Computed values

According to SG4, the ordered Sc0.5Ga0.5N (010) surface [No. 8] (slab thickness = 6.7 Å) has a computed minimum direct band gap of 1.804 eV.

According to DFT-r2SCAN, a neutral vacant sulfur site in MnIn2S2Se2 [No. 5] (35-atom simulation cell) has an average outward movement of the atoms coordinating the defect site of -0.145 angstrom and a maximum displacement of a host atom from its unrelaxed position of 0.560 angstrom.

At the r²SCAN+D3(BJ) level, a lead-for-gallium substitution (site 4 of 4) in ordered GaSe0.25S0.75 [No. 12] (sublattice concentration 1/24) shows a total spin magnetic moment of the cell of 1 μB and a maximum spin magnetic moment on a single atom of 0.147 μB.

At the DFT (LDA) level, neutral copper on the gold site in AuCu3 [No. 194] (24-atom host supercell, Au-rich regime) (remark: doubtful: it includes the strain energy of another functional's geometry) shows a defect formation energy of 0.65 eV.